crystal	system	method	remark	thermochemical onset at 0 K [eV]
gas-phase ion-pair formation e⁻ + SbMe → Sb⁺ + CH3⁻ + e⁻	-	PBE0-D3(BJ)//ωB97X-D3(BJ)	not checked against measurements; an atom's spin-orbit lowering may be too small	10.92
gas-phase ion-pair formation e⁻ + IrCp2 → IrCp⁺ + Cp⁻ + e⁻	-	ωB97M-V//ωB97X-D3(BJ)	not checked against measurements	9.18
SnFBr + F⁻ channel of DEA to gaseous SnF2Br	-	CCSD(T)//ωB97X-D3(BJ)	not checked against measurements	-0.53
gas-phase dissociative ionization e⁻ + Zr(CH2Ph)Cl3 → Zr(CH2Ph)Cl2⁺ (rearranged) + Cl + 2 e⁻	-	PBE0-D3(BJ)//ωB97X-D3(BJ)	not checked against measurements	10.63
SiH + H⁻ channel of DEA to gaseous SiH2	-	ωB97M-V//ωB97X-D3(BJ)	not checked against measurements	2.52
Cl-loss channel forming Rh(PF3)⁻ in DEA to gaseous RhCl(PF3)	-	r²SCAN-D4//ωB97X-D3(BJ)	not checked against measurements; a ground state's spin is unsure	1.91
the gas-phase dissociative electron attachment e⁻ + (CF3)2C=CH2 → (CF3)2CCH + H⁻	parent molecule: hexafluoroisobutene	ωB97M-V//ωB97X-D3(BJ)	not checked against measurements	4.12
gas-phase dissociative ionization e⁻ + BH(OiPr) → BH + OiPr⁺ (rearranged) + 2 e⁻	-	PBE0-D3(BJ)//ωB97X-D3(BJ)	not checked against measurements	11.01
gas-phase reaction e + Ta(SH)5 → SH⁺ + Ta(SH)4 + 2e	-	ωB97M-V//ωB97X-D3(BJ)	not checked against measurements	12.81
gas-phase dissociative electron attachment e⁻ + InH2(NEt2) → InH(NEt2) + H⁻	-	ωB97M-V//ωB97X-D3(BJ)	not checked against measurements	2.31
the gas-phase ion-pair formation e⁻ + Sn(vinyl) → Sn⁺ + C2H3⁻ + e⁻	-	ωB97M-V//ωB97X-D3(BJ)	not checked against measurements	8.99
Cl-loss channel forming SnO⁻ in DEA to gaseous SnOCl	-	PBE0-D3(BJ)//ωB97X-D3(BJ)	not checked against measurements	1.37
the gas-phase dissociative ionization e⁻ + BMe2(NMe3) → BMe2 + NMe3⁺ + 2 e⁻	-	CCSD(T)//ωB97X-D3(BJ)	not checked against measurements	8.95
gas-phase dissociative ionization e⁻ + GeCl3(NHMe) → GeCl3 + NHMe⁺ (rearranged) + 2 e⁻	-	r²SCAN-D4//ωB97X-D3(BJ)	not checked against measurements	9.20
the gas-phase dissociative electron attachment e⁻ + RuOI → RuO + I⁻	-	r²SCAN-D4//ωB97X-D3(BJ)	not checked against measurements; a ground state's spin is unsure	-0.38
the gas-phase ion-pair formation e⁻ + SnH3Et → SnH3⁻ + C2H5⁺ + e⁻	-	CCSD(T)//ωB97X-D3(BJ)	not checked against measurements	8.97
gas-phase dissociative ionization e⁻ + Sn(vinyl)3 → Sn(vinyl)2 + C2H3⁺ + 2 e⁻	-	r²SCAN-D4//ωB97X-D3(BJ)	not checked against measurements	10.55
gas-phase ion-pair formation e⁻ + B(allyl)Me2 → B(allyl)Me⁺ + CH3⁻ + e⁻	-	PBE0-D3(BJ)//ωB97X-D3(BJ)	not checked against measurements	10.24
gas-phase dissociative ionization e⁻ + SnMe3(OiPr) → SnMe2(OiPr)⁺ + CH3 + 2 e⁻	-	r²SCAN-D4//ωB97X-D3(BJ)	not checked against measurements	9.08
gas-phase dissociative electron attachment e⁻ + ZrF4(NMe3) → ZrF3(NMe3)⁻ + F	-	B2GP-PLYP-D3(BJ)//ωB97X-D3(BJ)	not checked against measurements	6.48
the gas-phase ion-pair formation e⁻ + GaMePh → GaPh⁺ + CH3⁻ + e⁻	-	B2GP-PLYP-D3(BJ)//ωB97X-D3(BJ)	not checked against measurements	9.02
gas-phase reaction e + SiH(SH) → SH⁺ + SiH + 2e	-	B2GP-PLYP-D3(BJ)//ωB97X-D3(BJ)	not checked against measurements	14.04
the gas-phase dissociative ionization e⁻ + GaCl2(PH3) → GaCl2⁺ + PH3 + 2 e⁻	-	r²SCAN-D4//ωB97X-D3(BJ)	not checked against measurements	8.79
gas-phase EI fragmentation YI2 + e⁻ → [YI]⁺ + I + 2e⁻	-	ωB97M-V//ωB97X-D3(BJ)	not checked against measurements; includes a large, rough spin-orbit shift	9.91